Computed values

compound & case & method & remark & vertical level above valence band of monoclinic HfO2 (charge 0 to +1) [eV] & relaxation energy after the vertical transition (charge 0 to +1) [eV] & mass-weighted displacement ΔQ between the charge states (+1/0) [amu^½ Å] \\
\hline
H atom in an interstitial position near the boundary between monoclinic HfO$_{2}$(001) and amorphous SiO$_{2}$ & depth of 0.5 Å in amorphous SiO$_{2}$ from interface 1, 1 O neighbor(s) in charge state +1, 2 Hf neighbor(s) in charge state -1 & DFT-HSE06 & one site in one model; a metastable level; the H stays a proton, with its electrons on the stack's own atoms; this method missed its lab check & 4.16 & 1.22 & 3.5 \\